First-principles data

| crystal | case | theory | remark | result |
|---|---|---|---|---|
| the gas-phase reaction PdCp2 + H2O → PdCp(OH) + CpH | - | PBE0-D3(BJ) | a ground state's spin is unsure | magnitude of the transition state's imaginary frequency 762 cm-1; O-H distance in the transition state (breaking bond) 1.405 Å; Pd-C distance in the transition state (breaking bond) 3.213 Å; C-H distance in the transition state (forming bond) 1.252 Å; Pd-O distance in the transition state (forming bond) 2.088 Å |
| amorphous SiOₓ with x = 1.75 (modelled as Si40O70) | reaction Si-O + NH3 → Si-NH2 + H-O of one molecule with one Si-O bond, at one 1.63 Å bond picked as typical, with the attacked Si bonded to 3 O and 1 Si, and the leaving O to 2 Si at an angle of 144° to the bond | rev-vdW-DF2 on r2SCAN+rVV10 geometries | barely checked against measurements; the glass is a bond-switching model; probably about 0.2 eV too low, to judge by coupled cluster on molecules | transition-state energy (relative to the free gas and the empty glass) 2.01 eV; activation barrier (from the molecule's lowest state beside the bond) 2.50 eV |
| InP | substitutional B impurity at the In site paired with an In monovacancy, at the global minimum of its migration energy profile | PBEsol | the same calculation in r2SCAN missed its lab check | lowest principal value of the elastic dipole (positive if it expands the crystal) (charge -3, Fermi level at the valence band top) -26.9 eV; middle principal value of the elastic dipole (positive if it expands the crystal) (charge -3, Fermi level at the valence band top) -26.2 eV; highest principal value of the elastic dipole (positive if it expands the crystal) (charge -3, Fermi level at the valence band top) -22.0 eV |
| NH₂/NH-terminated amorphous Si₃N₄ (4.3 NH₂/nm², 4.3 NH/nm²) | reaction N-H* + MoCl5 → N-MoCl4* + HCl at a full inhibitor layer of butanoic acid (bound by nPrCOOH + NH2* → C4H7O2* + NH3; 4.3 per nm²), 10 Pa gas pressure, 1.16 nm² cell | transition-state theory on rev-vdW-DF2//r2SCAN+rVV10 | not checked against measurements; from a constrained structure, not a true saddle; its edge-sharing tetrahedra may be unusually reactive; its electronic state is in doubt; one patch of a glass that a learned potential made; the separated products may be too high; the slab has a lower form; with estimated vibrations | log10 of the net rate per site in s⁻¹, ignoring competing reactions (250 °C) -15.4; log10 of the net rate per site in s⁻¹, ignoring competing reactions (400 °C) -12.4; log10 of the net rate per site in s⁻¹, ignoring competing reactions (550 °C) -10.5 |